the gas-phase dissociative electron attachment e⁻ + 1-C4H8 → allyl⁻ + CH3, parent molecule: 1-butene, allyl: allyl radical
functional: ωB97M-V//ωB97X-D3(BJ)
remark: not checked against measurements
thermochemical threshold at 0 K: 2.69 eV

hydroxylated monoclinic HfO2(-111), with 2.3 terminal OH and 2.3 bridging OH per nm², C atom (bonded to 2 H and 2 C; 2.0 Å above the adsorbate-free surface's top heavy atom) of intact adsorbed HexSH, coverage 0.76 per nm²
functional: r2SCAN+rVV10
shortest C–H bond length: 1.09 Å
maximum C–H bond length: 1.10 Å
smallest bonded C–C distance: 1.52 Å
maximum bond distance r<sub>max</sub>(C–C): 1.53 Å